At the r2SCAN with HSE06 band edges level, a NiB/CdTe (110) stack (remark: this method failed its lab check) shows an electron barrier of 0.10 eV and a hole barrier of 1.15 eV.
At the r2SCAN level, the interface between crystalline NbTaN2 and amorphous ZrO2, interfacial oxygen 7 nm⁻² (remark: a learned potential made the glass; this method failed its lab check) shows an effective work function of 5.122 eV.
At the r2SCAN+rVV10 level, the Mo (110)–MgWO4 (−111) (wolframite type) interface shows a spacing of 1.68 Å.
According to HSE06 + spin-orbit coupling, AlAs0.9375Sb0.0625/ZnS0.625Te0.375 on GaAs(110) has a hole barrier from the first layer into the second of 0.299 eV, a calculated first layer's gap of 1.765 eV and a calculated second layer's gap of 1.987 eV.